Calculated properties

crystal; symmetry; functional; hydrogenic donor binding energy [meV]; hydrogenic donor radius [Å]; total (electronic + ionic) dielectric constant ε0 for screening of a point charge
orthorhombic cadmium(II) sulfate (CdSO4); Cmcm, No. 63; r2SCAN; 130.4; 7.0; 8.9
Mg2Si2AsP3; C2; r2SCAN; 47.1; 14.8; 10.3
monoclinic LaSr2SbO6; P2_1/c, No. 14; r2SCAN; 50.56; 8.1; 17.8
monoclinic ordered CuAlSe0.5S1.5; C2, No. 5; r2SCAN; 55.7; 15.8; 8.2
AgZn2AlSe4; I-42m; r²SCAN+rVV10; 25.0; 31.8; 9.0
Cu2CdSiS4; Pmn21; r2SCAN; 39.4; 19.9; 9.2
tetragonal ordered Ge0.5Si0.5S2; I-4, No. 82; r²SCAN+rVV10; 215.2; 4.4; 7.8
trigonal AlSiSe3; P-31m, No. 162; r²SCAN+rVV10; 26.8; 26.8; 10.2
Ca3Ga2P4; C2/c; r2SCAN; 21.7; 17.9; 18.3
orthorhombic sodium zinc selenide (Na2ZnSe2); Ibam, No. 72; r2SCAN; 32.8; 21.0; 10.6
tetragonal samarium(III) arsenate (SmAsO4); I4_1/a, No. 88; r2SCAN; 63.52; 9.5; 12.1
hexagonal indium aluminum nitride (InAl2N3); P6_3mc, No. 186; r2SCAN; 40.9; 18.5; 9.5